DFT results

GaInCuAgTe4 (I-4, #82); r2SCAN+rVV10; modulus of the gallium nuclear quadrupole coupling e²Qq/h: 2.17 MHz; frequency of the uppermost Ga NQR line: 1.08 MHz; Te-site Vzz: -26.3 ×10²¹ V/m²; asymmetry parameter of the electric field gradient at Te: 0.71
AlCu2Zr2 (Cmmm, #65); r2SCAN meta-GGA; modulus of the copper nuclear quadrupole coupling e²Qq/h: 26.4 MHz; frequency of the uppermost Cu NQR line: 13.3 MHz; Al-site Vzz: 1.98 ×10²¹ V/m²; asymmetry parameter of the electric field gradient at Al: 0.03; modulus of the aluminum nuclear quadrupole coupling e²Qq/h: 7.02 MHz; frequency of the uppermost Al NQR line: 2.11 MHz
La3SbAs2 (Immm, #71); r2SCAN+rVV10; modulus of the arsenic nuclear quadrupole coupling e²Qq/h: 10.3 MHz; frequency of the uppermost As NQR line: 5.14 MHz
mitscherlichite (K2CuCl4·2H2O); r2SCAN+U; modulus of the copper nuclear quadrupole coupling e²Qq/h: 89.0 MHz; frequency of the uppermost Cu NQR line: 44.8 MHz; O-site Vzz: -16.1 ×10²¹ V/m²; asymmetry parameter of the electric field gradient at O: 0.43; modulus of the oxygen nuclear quadrupole coupling e²Qq/h: 9.95 MHz; frequency of the uppermost O NQR line: 2.89 MHz
Pd2Sr2Si (C2/c, #15); r2SCAN meta-GGA; modulus of the palladium nuclear quadrupole coupling e²Qq/h: 220 MHz; frequency of the uppermost Pd NQR line: 64.1 MHz; Si-site Vzz: -1.35 ×10²¹ V/m²; asymmetry parameter of the electric field gradient at Si: 0.12
TiZrHf2N (P4/mmm, #123); r2SCAN meta-GGA; modulus of the zirconium nuclear quadrupole coupling e²Qq/h: 13.3 MHz; frequency of the uppermost Zr NQR line: 3.98 MHz; Ti-site Vzz: -7.39 ×10²¹ V/m²; asymmetry parameter of the electric field gradient at Ti: 0.00; modulus of the titanium nuclear quadrupole coupling e²Qq/h: 44.1 MHz; frequency of the uppermost Ti NQR line: 9.45 MHz
LaCoNb2N4 (Cmcm); r2SCAN meta-GGA; modulus of the cobalt nuclear quadrupole coupling e²Qq/h: 36.4 MHz; frequency of the uppermost Co NQR line: 7.30 MHz; Nb-site Vzz: -4.39 ×10²¹ V/m²; asymmetry parameter of the electric field gradient at Nb: 0.60; modulus of the niobium nuclear quadrupole coupling e²Qq/h: 34.0 MHz; frequency of the uppermost Nb NQR line: 5.49 MHz
Ag2AcBS4 (I222, #23); r2SCAN meta-GGA; modulus of the boron nuclear quadrupole coupling e²Qq/h: 0.229 MHz; frequency of the uppermost B NQR line: 0.115 MHz; S-site Vzz: 8.51 ×10²¹ V/m²; asymmetry parameter of the electric field gradient at S: 0.73; modulus of the sulfur nuclear quadrupole coupling e²Qq/h: 14.3 MHz; frequency of the uppermost S NQR line: 7.74 MHz
N2H7I (Pbcn, #60); r2SCAN+rVV10; modulus of the iodine nuclear quadrupole coupling e²Qq/h: 76.2 MHz; frequency of the uppermost I NQR line: 22.9 MHz
Bi2PtNaCs (Cmcm, #63); r2SCAN+rVV10; modulus of the sodium nuclear quadrupole coupling e²Qq/h: 2.75 MHz; frequency of the uppermost Na NQR line: 1.40 MHz; Bi-site Vzz: 52.9 ×10²¹ V/m²; asymmetry parameter of the electric field gradient at Bi: 0.19; modulus of the bismuth nuclear quadrupole coupling e²Qq/h: 540 MHz; frequency of the uppermost Bi NQR line: 89.7 MHz
InS (Pnnm, #58); r2SCAN meta-GGA; modulus of the sulfur nuclear quadrupole coupling e²Qq/h: 10.7 MHz; frequency of the uppermost S NQR line: 5.52 MHz
Ir2BaAs2 (C2/c, #15); r2SCAN meta-GGA; modulus of the arsenic nuclear quadrupole coupling e²Qq/h: 54.8 MHz; frequency of the uppermost As NQR line: 29.7 MHz
BeNaBO3 (P-1, #2); r2SCAN meta-GGA; modulus of the beryllium nuclear quadrupole coupling e²Qq/h: 0.311 MHz; frequency of the uppermost Be NQR line: 0.179 MHz; B-site Vzz: 2.82 ×10²¹ V/m²; asymmetry parameter of the electric field gradient at B: 0.21; modulus of the boron nuclear quadrupole coupling e²Qq/h: 2.77 MHz; frequency of the uppermost B NQR line: 1.40 MHz
NbSBr3 (C2/c, #15); r2SCAN+rVV10; modulus of the sulfur nuclear quadrupole coupling e²Qq/h: 30.6 MHz; frequency of the uppermost S NQR line: 15.3 MHz
RbLuZnSe3 (Cmcm); r2SCAN+rVV10; modulus of the lutetium nuclear quadrupole coupling e²Qq/h: 754 MHz; frequency of the uppermost Lu NQR line: 161 MHz; Zn-site Vzz: -3.57 ×10²¹ V/m²; asymmetry parameter of the electric field gradient at Zn: 0.33; modulus of the zinc nuclear quadrupole coupling e²Qq/h: 10.5 MHz; frequency of the uppermost Zn NQR line: 3.10 MHz
MgIn2GaSn2 (Ibam); r2SCAN meta-GGA; modulus of the indium nuclear quadrupole coupling e²Qq/h: 91.6 MHz; frequency of the uppermost In NQR line: 15.1 MHz; Ga-site Vzz: -1.48 ×10²¹ V/m²; asymmetry parameter of the electric field gradient at Ga: 0.82; modulus of the gallium nuclear quadrupole coupling e²Qq/h: 6.12 MHz; frequency of the uppermost Ga NQR line: 3.39 MHz
GaCuKF6 (Pnma, #62); r2SCAN+U; modulus of the copper nuclear quadrupole coupling e²Qq/h: 139 MHz; frequency of the uppermost Cu NQR line: 70.9 MHz; Ga-site Vzz: 4.94 ×10²¹ V/m²; asymmetry parameter of the electric field gradient at Ga: 0.20; modulus of the gallium nuclear quadrupole coupling e²Qq/h: 20.4 MHz; frequency of the uppermost Ga NQR line: 10.3 MHz
TiHfCAs (P-3m1, #164); r2SCAN meta-GGA; modulus of the titanium nuclear quadrupole coupling e²Qq/h: 2.88 MHz; frequency of the uppermost Ti NQR line: 0.618 MHz; As-site Vzz: -4.73 ×10²¹ V/m²; asymmetry parameter of the electric field gradient at As: 0.00; modulus of the arsenic nuclear quadrupole coupling e²Qq/h: 35.5 MHz; frequency of the uppermost As NQR line: 17.8 MHz
MoW14Zr (Cmmm, #65); r2SCAN meta-GGA; modulus of the molybdenum nuclear quadrupole coupling e²Qq/h: 1.74 MHz; frequency of the uppermost Mo NQR line: 0.503 MHz
C7H5NO3S (P2_1/c, #14); r2SCAN+rVV10; modulus of the sulfur nuclear quadrupole coupling e²Qq/h: 10.2 MHz; frequency of the uppermost S NQR line: 5.09 MHz
Rh2SrGeAs (I4mm, #107); r2SCAN meta-GGA; modulus of the arsenic nuclear quadrupole coupling e²Qq/h: 40.6 MHz; frequency of the uppermost As NQR line: 20.3 MHz
YIrPO (P4/nmm); r2SCAN meta-GGA; modulus of the oxygen nuclear quadrupole coupling e²Qq/h: 0.664 MHz; frequency of the uppermost O NQR line: 0.199 MHz
BiPt2Sr2 (C2/c, #15); r2SCAN+rVV10; modulus of the bismuth nuclear quadrupole coupling e²Qq/h: 343 MHz; frequency of the uppermost Bi NQR line: 56.4 MHz
LaNiZn (Pnma); r2SCAN meta-GGA; modulus of the nickel nuclear quadrupole coupling e²Qq/h: 25.3 MHz; frequency of the uppermost Ni NQR line: 13.0 MHz; Zn-site Vzz: -1.26 ×10²¹ V/m²; asymmetry parameter of the electric field gradient at Zn: 0.16; modulus of the zinc nuclear quadrupole coupling e²Qq/h: 3.72 MHz; frequency of the uppermost Zn NQR line: 1.11 MHz